Simulation summary

An O atom (bonded to 2 In and 1 Zn; 3.27 Å from the defect) at interstitial H (charge -1; as H on metal; nearest metals In at 1.7 Å, In at 3.0 Å, Ga at 3.2 Å, In at 3.3 Å and Zn at 3.6 Å) in amorphous InGaZnO4 of low density (4.75 g/cm³) was studied in LAK on r2SCAN geometries (remark: such values missed their lab check; a learned potential made the glass; usually not the lowest form at this charge), where its ¹⁷O C_Q equals 5.39 MHz.